| formula | system | theory | remark | initial-state Ga 1s binding-energy shift (relative to its element's mean in the defect-free film) [eV] | initial-state Ga 1s binding-energy shift (relative to the same atom without the defect) [eV] |
|---|---|---|---|---|---|
| amorphous gallium-zinc oxide (5:1 Ga:Zn) | Ga atom (neighbours O at 1.89, 1.90, 1.97 and 1.99 Å; H at 1.70 Å; nearest metal Zn at 2.76 Å; 1.7 Å from the defect) at an O vacancy with one H 2.4 Å away (charge -1; as H on metal; the missing O was bonded to 3 Ga; the metals nearest to the vacant site are Ga at 1.5 Å, Ga at 1.7 Å, Ga at 2.1 Å, Ga at 3.1 Å and Zn at 3.4 Å) | r²SCAN | not checked against measurements; a learned potential made the glass; metals trap two of the electrons; without the cell's charged background, about 0.2 eV higher per unit of positive charge; with the core hole its sign may differ | 0.07 | 0.03 |
| a-Ga2O3 | Ga atom (with a share of the trapped electrons; neighbours O at 1.85, 1.90 and 1.93 Å; nearest metal Ga at 2.47 Å; 3.62 Å from the defect) at interstitial H (charge -1; as a hydroxyl; nearest metals Ga at 2.4 Å, Ga at 2.4 Å, Ga at 2.6 Å, Ga at 2.6 Å and Ga at 2.6 Å) | r²SCAN | not checked against measurements; a learned potential made the glass; metals trap two of the electrons; includes a lasting rearrangement of the glass; without the cell's charged background, about 0.2 eV higher per unit of positive charge; with the core hole its sign may differ | -0.37 | 0.14 |
| amorphous indium-gallium oxide (1:5 In:Ga) | Ga atom (bonded to 5 O; 3.41 Å from the defect) at an O vacancy (charge 0; the missing O was bonded to 3 Ga; nearest metals Ga at 1.4 Å, Ga at 1.7 Å, Ga at 2.8 Å, Ga at 3.1 Å and Ga at 3.3 Å) | r²SCAN | not checked against measurements; a learned potential made the glass; includes a lasting rearrangement of the glass; with the core hole its sign may differ | -0.25 | -0.26 |
| amorphous gallium-zinc oxide (1:2 Ga:Zn) | Ga atom (bonded to 4 O; 3.62 Å from the defect) at an O vacancy holding two H (charge 0; as two H on metals; the missing O was bonded to 4 Zn; nearest metals Zn at 1.6 Å, Zn at 1.8 Å, Zn at 2.3 Å, Zn at 2.6 Å and Zn at 3.4 Å) | r²SCAN | not checked against measurements; a learned potential made the glass; with the core hole its sign may differ | 0.08 | 0.00 |
| amorphous gallium-zinc oxide (2:1 Ga:Zn) | Ga atom (bonded to 4 O; 3.68 Å from the defect) at interstitial H (charge +1; as a hydroxyl; nearest metals Ga at 2.4 Å, Ga at 2.6 Å, Zn at 2.6 Å, Ga at 2.6 Å and Zn at 3.2 Å) | r²SCAN | not checked against measurements; a learned potential made the glass; without the cell's charged background, about 0.2 eV higher per unit of positive charge; with the core hole its sign may differ | 0.13 | 0.20 |
| amorphous In-Ga oxide (In:Ga = 1:1) | Ga atom (bonded to 4 O; 3.30 Å from the defect) at interstitial H (charge -1; as a hydroxyl; nearest metals In at 2.4 Å, Ga at 2.6 Å, In at 2.8 Å, Ga at 3.1 Å and Ga at 3.3 Å) | r²SCAN | not checked against measurements; a learned potential made the glass; metals trap two of the electrons, and in HSE06 such forms are almost never as stable as charge +1; without the cell's charged background, about 0.2 eV higher per unit of positive charge; with the core hole its sign may differ | -0.23 | -0.16 |
| amorphous In-Ga-Zn-O (In:Ga:Zn = 3:2:1) | Ga atom (bonded to 4 O; 3.57 Å from the defect) at an O vacancy holding two H (charge +2; as one H on metal and a hydroxyl; the missing O was bonded to 2 In and 2 Ga; nearest metals Ga at 1.7 Å, In at 2.3 Å, In at 2.4 Å, Ga at 2.6 Å and In at 3.5 Å) | r²SCAN | not checked against measurements; a learned potential made the glass; without the cell's charged background, about 0.2 eV higher per unit of positive charge; with the core hole its sign may differ | 0.23 | 0.01 |
| amorphous In-Ga-Zn-O (In:Ga:Zn = 1:2:1) | Ga atom (bonded to 5 O; 3.66 Å from the defect) at an O vacancy (charge +2; the missing O was bonded to 2 In, 1 Ga and 1 Zn; nearest metals In at 2.3 Å, In at 2.5 Å, Ga at 2.5 Å, Zn at 2.5 Å and In at 3.3 Å) | r²SCAN | not checked against measurements; a learned potential made the glass; without the cell's charged background, about 0.2 eV higher per unit of positive charge; with the core hole its sign may differ | 0.11 | 0.24 |
| amorphous In-Ga oxide (In:Ga = 2:1) | Ga atom (bonded to 4 O; 2.79 Å from the defect) at an O vacancy (charge +2; the missing O was bonded to 1 In and 2 Ga; nearest metals Ga at 2.1 Å, In at 2.2 Å, Ga at 2.6 Å, Ga at 2.8 Å and In at 3.6 Å) | r²SCAN | not checked against measurements; a learned potential made the glass; includes a lasting rearrangement of the glass; without the cell's charged background, about 0.2 eV higher per unit of positive charge; with the core hole its sign may differ | -0.03 | -0.12 |
| amorphous In-Ga-Zn oxide (In:Ga:Zn = 1:4:1) | Ga atom (bonded to 4 O; 3.84 Å from the defect) at interstitial H (charge -1; as H on metal; nearest metals Ga at 1.8 Å, In at 1.9 Å, Ga at 2.8 Å, Ga at 3.0 Å and Zn at 3.2 Å) | r²SCAN | not checked against measurements; a learned potential made the glass; usually not the lowest form at this charge; without the cell's charged background, about 0.2 eV higher per unit of positive charge; with the core hole its sign may differ | -0.72 | -0.27 |
| amorphous In-Ga-Zn-O (In:Ga:Zn = 2:3:1) | Ga atom (bonded to 4 O; 3.73 Å from the defect) at an O vacancy (charge 0; the missing O was bonded to 1 In and 2 Ga; nearest metals Ga at 1.5 Å, In at 1.9 Å, Ga at 2.4 Å, Ga at 3.3 Å and Ga at 3.7 Å) | r²SCAN | not checked against measurements; a learned potential made the glass; with the core hole its sign may differ | 0.31 | -0.05 |
| amorphous In-Ga-Zn-O (In:Ga:Zn = 1:3:2) | Ga atom (bonded to 4 O; 3.12 Å from the defect) at an O vacancy holding two H (charge +2; as one H on metal and a hydroxyl; the missing O was bonded to 1 Ga and 3 Zn; nearest metals Zn at 1.8 Å, Zn at 1.9 Å, Ga at 2.2 Å, Zn at 2.9 Å and Ga at 3.3 Å) | r²SCAN | not checked against measurements; a learned potential made the glass; without the cell's charged background, about 0.2 eV higher per unit of positive charge; with the core hole its sign may differ | -0.03 | 0.12 |
| amorphous In-Ga-Zn-O (In:Ga:Zn = 2:1:3) | Ga atom (bonded to 4 O; 2.84 Å from the defect) at interstitial H (charge +1; as a hydroxyl; nearest metals Ga at 2.5 Å, In at 2.5 Å, Ga at 2.8 Å, Zn at 2.9 Å and In at 2.9 Å) | r²SCAN | not checked against measurements; a learned potential made the glass; without the cell's charged background, about 0.2 eV higher per unit of positive charge; with the core hole its sign may differ | 0.17 | 0.13 |
| amorphous In-Ga-Zn-O (In:Ga:Zn = 4:1:1) | Ga atom (neighbours O at 1.83, 1.89 and 1.91 Å; H at 1.60 Å; nearest metal Zn at 2.84 Å; 1.6 Å from the defect) at interstitial H (charge -1; as H on metal; nearest metals Ga at 1.6 Å, Zn at 1.8 Å, In at 2.5 Å, Zn at 2.7 Å and Ga at 3.1 Å) | r²SCAN | not checked against measurements; a learned potential made the glass; usually not the lowest form at this charge; includes a lasting rearrangement of the glass; without the cell's charged background, about 0.2 eV higher per unit of positive charge; with the core hole its sign may differ | 0.19 | 0.08 |
| amorphous gallium-zinc oxide (1:1 Ga:Zn) | Ga atom (bonded to 4 O; 2.97 Å from the defect) at an O vacancy (charge 0; the missing O was bonded to 1 Ga and 3 Zn; nearest metals Zn at 1.6 Å, Ga at 1.6 Å, Zn at 1.8 Å, Ga at 3.0 Å and Zn at 3.0 Å) | r²SCAN | not checked against measurements; a learned potential made the glass; with the core hole its sign may differ | -0.18 | -0.10 |
| amorphous InGaZnO4 | Ga atom (bonded to 5 O; 3.92 Å from the defect) at an O vacancy with one H 2.1 Å away (charge -1; as H on metal; the missing O was bonded to 1 Ga and 2 Zn; the metals nearest to the vacant site are Zn at 1.4 Å, Ga at 1.6 Å, Zn at 2.8 Å, Zn at 3.4 Å and Zn at 3.6 Å) | r²SCAN | not checked against measurements; a learned potential made the glass; metals trap two of the electrons, and in HSE06 such forms are almost never as stable as charge +1; without the cell's charged background, about 0.2 eV higher per unit of positive charge; with the core hole its sign may differ | 0.12 | 0.00 |
| amorphous In-Ga oxide (In:Ga = 1:2) | Ga atom (bonded to 4 O; 3.42 Å from the defect) at interstitial H (charge -1; as H on metal; nearest metals In at 1.8 Å, In at 1.9 Å, Ga at 2.6 Å, Ga at 3.0 Å and Ga at 3.1 Å) | r²SCAN | not checked against measurements; a learned potential made the glass; usually not the lowest form at this charge; includes a lasting rearrangement of the glass; without the cell's charged background, about 0.2 eV higher per unit of positive charge; with the core hole its sign may differ | -0.25 | -0.15 |
| amorphous In-Ga-Zn-O (In:Ga:Zn = 1:3:6) | Ga atom (bonded to 4 O; 3.42 Å from the defect) at an O vacancy (charge +2; the missing O was bonded to 1 In, 1 Ga and 2 Zn; nearest metals Ga at 2.2 Å, Zn at 2.2 Å, Zn at 2.3 Å, In at 2.5 Å and Zn at 2.9 Å) | r²SCAN | not checked against measurements; a learned potential made the glass; without the cell's charged background, about 0.2 eV higher per unit of positive charge; with the core hole its sign may differ | 0.29 | 0.19 |
| amorphous gallium-zinc oxide (1:5 Ga:Zn) | Ga atom (bonded to 4 O; 3.03 Å from the defect) at interstitial H (charge -1; as a hydroxyl; nearest metals Zn at 2.5 Å, Zn at 2.5 Å, Zn at 2.6 Å, Zn at 2.6 Å and Zn at 2.9 Å) | r²SCAN | not checked against measurements; a learned potential made the glass; it may ionize in a larger cell; metals trap two of the electrons, and in HSE06 such forms are almost never as stable as charge +1; includes a lasting rearrangement of the glass; without the cell's charged background, about 0.2 eV higher per unit of positive charge; with the core hole its sign may differ | 0.21 | 0.18 |
| amorphous indium-gallium oxide (3:1 In:Ga) | Ga atom (bonded to 4 O; 3.25 Å from the defect) at interstitial H (charge -1; as H on metal; nearest metals Ga at 1.7 Å, In at 2.3 Å, Ga at 2.9 Å, Ga at 3.2 Å and In at 3.3 Å) | r²SCAN | not checked against measurements; a learned potential made the glass; usually not the lowest form at this charge; without the cell's charged background, about 0.2 eV higher per unit of positive charge; with the core hole its sign may differ | -0.03 | 0.01 |
| amorphous In-Ga-Zn-O (In:Ga:Zn = 3:1:1) | Ga atom (bonded to 4 O; 3.27 Å from the defect) at interstitial H (charge -1; as H on metal; nearest metals In at 1.9 Å, In at 1.9 Å, Ga at 3.2 Å, Ga at 3.3 Å and Ga at 3.3 Å) | r²SCAN | not checked against measurements; a learned potential made the glass; usually not the lowest form at this charge; without the cell's charged background, about 0.2 eV higher per unit of positive charge; with the core hole its sign may differ | 0.02 | -0.18 |
| amorphous In-Ga-Zn-O (In:Ga:Zn = 2:1:2) | Ga atom (bonded to 5 O; 3.85 Å from the defect) at an O vacancy (charge +2; the missing O was bonded to 2 In and 1 Zn; nearest metals In at 2.3 Å, Zn at 2.6 Å, Zn at 2.8 Å, In at 2.9 Å and Zn at 3.2 Å) | r²SCAN | not checked against measurements; a learned potential made the glass; without the cell's charged background, about 0.2 eV higher per unit of positive charge; with the core hole its sign may differ | -0.34 | -0.19 |